Calculated properties

Compound & Theory & Result \\
\hline
AuSn(10-11) (P6$_{3}$/mmc) with a tantalum carbide (100) (Fm-3m) overlayer & r2SCAN+rVV10 & work of separation 1.65 J/m²; shortest distance across 2.17 Å; contact potential -1.08 eV \\
film of SnSb$_{2}$Te$_{4}$(0001) (R-3m) on barium germanate (001) (P2$_{1}$2$_{1}$2$_{1}$) & r2SCAN+rVV10 with HSE06 band edges & valence offset (film less substrate) 2.15 eV; conduction offset (film less substrate) -3.13 eV \\